{"formula": "monoclinic Hf3Nb2Mo3N8 (hafnium niobium molybdenum nitride)", "sg": "Pm, No. 6", "xc": "PBEsol", "heat of formation [eV atom⁻¹]": -1.11}
{"formula": "tetragonal Pb2FeNbO6 (lead iron niobium oxide)", "sg": "P4/mmm, No. 123", "xc": "r²SCAN", "remark": "doubtful: it includes the strain energy of another functional's geometry", "heat of formation [eV atom⁻¹]": -1.96}
{"formula": "monoclinic zirconium dioxide", "sg": "P21/c, No. 14", "xc": "r²SCAN", "heat of formation [eV atom⁻¹]": -3.75, "observed": "formation enthalpy = -1100.6 kJ/mol, or -3.8023 eV/atom (baddeleyite)"}
{"formula": "trigonal LaTiTaO6 (lanthanum titanium tantalum oxide)", "sg": "P312, No. 149", "xc": "SevenNet-l3i5 (machine-learned potential)", "heat of formation [eV atom⁻¹]": -3.20}
{"formula": "monoclinic Sn3GeO8", "sg": "P2, No. 3", "xc": "PBEsol", "heat of formation [eV atom⁻¹]": -1.74}
{"formula": "rhombohedral GaAlP2 (gallium aluminum phosphide)", "sg": "R3m, No. 160", "xc": "PBEsol", "heat of formation [eV atom⁻¹]": -0.49}
{"formula": "Zn3GeSe4", "case": "2D sheet", "xc": "PBE", "heat of formation [eV atom⁻¹]": -0.12}
{"formula": "monoclinic PtHgSe2 (platinum mercury selenide)", "sg": "C2/m, No. 12", "xc": "PET-MAD-S 1.6 (machine-learned potential)", "remark": "doubtful: it relaxed to a cell whose proportions differ from the given one's by over 8%", "heat of formation [eV atom⁻¹]": -0.31}
{"formula": "MnFePdNi", "sg": "P3m1", "xc": "revPBE", "remark": "doubtful: it includes the strain energy of another functional's geometry", "heat of formation [eV atom⁻¹]": 0.17}
{"formula": "monoclinic In3Cu5O4 (indium copper oxide)", "sg": "C2/m, No. 12", "xc": "LDA", "remark": "doubtful: it includes the strain energy of another functional's geometry", "heat of formation [eV atom⁻¹]": -0.50}
{"formula": "tetragonal La3Sc3Zn2C2 (lanthanum scandium zinc carbide)", "sg": "P-4m2, No. 115", "xc": "PBEsol", "heat of formation [eV atom⁻¹]": -0.18}
{"formula": "Sn3S2Se4", "sg": "P3m1", "xc": "PET-OMAD-S+D3(BJ) (machine-learned potential)", "remark": "doubtful: it relaxed to a cell whose proportions differ from the given one's by over 8%", "heat of formation [eV atom⁻¹]": -0.43}